Sc_i in diamond cubic Si (charge 0, spin 3/2, about Td symmetry, nucleus: Si with 4 Si at 2.35 to 2.36 Å, 8.06 Å from the atom with the most spin, mean of 24 alike) was studied in PBEsol on HSE06 geometries (remark: the ground state is unsure; sensitive to the k-mesh), where its net spin on the atom (in its Voronoi cell) equals 0.008 electrons.